First-principles data

NbO2(ClO2) (Cc)
functional: r2SCAN+rVV10
remark: without LO-TO splitting
highest Γ-point phonon frequency: 939 cm⁻¹

tetragonal lanthanum ruthenium nitride (LaRuN₂) (P4/mmm, tetragonal)
functional: DFT-r2SCAN
magnetic moment: 0.00 μ_B/atom